First-principles data

Compound  System  Method  Remark  Cl-Cl distance at the transition state, a bond that the reaction breaks [Å]  Lower bound for the TS imaginary mode (magnitude) [cm^-1]
Si0.5Ge0.5(100)-(2×1) with its dimer atoms each bearing one Cl  etch step Cl2(g) → 2 Cl (together on the site's own Si), with the surface's Ge-Si (the named bond) and Si-Cl parted (the first reaction of Cl2 near the Si-Ge back bond of (*Ge)(*Si)SiCl2; once the site has reacted with 1 Cl2), 1.22 nm² surface cell  r²SCAN+rVV10  includes the strain of a crowded layer; one random arrangement of the alloy  2.11  86
Si(111):H with one H per top Si  etch step Cl2(g) → Cl (on a further Si) + Cl (on a further Si), with the surface's Si-Si and Si-Si parted (the first reaction of Cl2 near the Si-Si back bond of (*Si)SiCl3; once the site has reacted with 2 HCl), 1.15 nm² surface cell  r²SCAN+rVV10  -  2.44  319